Calculated properties

* cubic Y2O3 [Ia-3], complex of an Al dopant on an Y site and a Hf dopant on an Y site, charge 0, spin 1/2, on the Y site with 6 O at a mean 2.28 Å and the Y site with 6 O at a mean 2.28 Å, about C1 symmetry, nucleus: O with 1 Hf at 2.08 Å and 3 Y at 2.27 to 2.33 Å, 4.16 Å from the atom with the most spin: HSE06 smallest-magnitude principal value of the ¹⁷O hyperfine tensor -11.9 MHz, intermediate-magnitude principal value of the ¹⁷O hyperfine tensor -12.1 MHz, ¹⁷O principal hyperfine coupling constant (largest in magnitude) -19.2 MHz, core-polarization contribution to the ¹⁷O isotropic hyperfine coupling constant 1.33 MHz
* HBr-modified a-HfO2 (7.5 HBr per nm² added to the bare surface), recoil ejection of Br from the surface, kick along the outward normal to the Br atom, which has no covalent bonds to the surface and lies 2.23 Å below the highest atom, 1.19 nm² cell at 0 K: HSE06 on r2SCAN geometries (remark: not checked against measurements; it's an ion on the surface but leaves neutral, so this includes moving an electron; a learned potential made the glass) rigid dissociation energy for loss of neutral Br (no atoms relaxed) 4.98 eV